Calculations on Cs4AuCuAs2 (C2/m) with r²SCAN+D3(BJ)-ATM (remark: without LO-TO splitting) yield a highest zone-center phonon of 266 cm⁻¹. Calculations on FrKI2 (R-3m) with r²SCAN+rVV10 (remark: doubtful: it includes the strain energy of another functional's geometry) yield a formation energy of -1.88 eV per atom.